At the r²SCAN+rVV10 level, orthorhombic InSe (indium monoselenide) (Pnnm) shows a mean Bader basin volume (In) of 22.3 Å³ and a mean Bader basin volume (Se) of 30.2 Å³.

According to r²SCAN+rVV10, monoclinic La4N2Te2Se (C2/m) has a mean Bader basin volume (La) of 22.4 Å³, a mean Bader basin volume (N) of 16.9 Å³, a mean Bader basin volume (Te) of 45.1 Å³ and a mean Bader basin volume (Se) of 31.9 Å³.

According to r²SCAN+rVV10, hexagonal ordered Cs0.5Rb2K0.5Sb (P-6m2) has a mean Bader basin volume (Cs) of 44.6 Å³, a mean Bader basin volume (Rb) of 35.8 Å³, a mean Bader basin volume (K) of 29.2 Å³ and a mean Bader basin volume (Sb) of 79.6 Å³.

At the r²SCAN+rVV10 level, Cs2PbCdBr6 (Fm-3m) shows a mean Bader basin volume (Cs) of 42.2 Å³, a mean Bader basin volume (Pb) of 23.6 Å³, a mean Bader basin volume (Cd) of 16.5 Å³ and a mean Bader basin volume (Br) of 40.2 Å³.

At the r²SCAN level, orthorhombic Sc4O4S3 (Amm2) shows a mean Bader basin volume (Sc) of 9.1 Å³, a mean Bader basin volume (O) of 12.3 Å³ and a mean Bader basin volume (S) of 23.3 Å³.

At the r²SCAN level, cubic TiCoPtZn (F-43m) shows a mean Bader basin volume (Ti) of 9.2 Å³, a mean Bader basin volume (Co) of 13.2 Å³, a mean Bader basin volume (Pt) of 21.2 Å³ and a mean Bader basin volume (Zn) of 11.4 Å³.

According to r²SCAN, monoclinic TlIn5S8 (Cm) has a mean Bader basin volume (Tl) of 32.6 Å³, a mean Bader basin volume (In) of 15.9 Å³ and a mean Bader basin volume (S) of 28.1 Å³.

According to r²SCAN+rVV10, tetragonal HgGeSb2 (I-42d) has a mean Bader basin volume (Hg) of 31.0 Å³, a mean Bader basin volume (Ge) of 25.1 Å³ and a mean Bader basin volume (Sb) of 33.9 Å³.

According to r²SCAN+U, PbNiUO6 (P312) has a mean Bader basin volume (Pb) of 14.1 Å³, a mean Bader basin volume (Ni) of 8.8 Å³, a mean Bader basin volume (U) of 13.9 Å³ and a mean Bader basin volume (O) of 13.1 Å³.

At the r²SCAN level, tetragonal Ca4LaS5 (I4/mmm) shows a mean Bader basin volume (Ca) of 13.5 Å³, a mean Bader basin volume (La) of 21.9 Å³ and a mean Bader basin volume (S) of 32.2 Å³.

According to r²SCAN, CuNb2Te4 (C2/m) has a mean Bader basin volume (Cu) of 13.9 Å³, a mean Bader basin volume (Nb) of 16.0 Å³ and a mean Bader basin volume (Te) of 30.4 Å³.

At the r²SCAN level, P-phase NaNbO3 (Pbcm) shows a mean Bader basin volume (Na) of 8.1 Å³, a mean Bader basin volume (Nb) of 9.0 Å³ and a mean Bader basin volume (O) of 14.1 Å³.